DFT results

Sb solute in Cu under −1.5 GPa at T = 385 °C | PBEsol energies in the five-frequency model (remark: positive pressure is hydrostatic tension) | overall activation energy for diffusion of solute atoms: 1.81 eV
Tl solute in Cu under +1.4 GPa at T = 425 °C | PBEsol energies in the five-frequency model (remark: positive pressure is hydrostatic tension) | overall activation energy for diffusion of solute atoms: 1.71 eV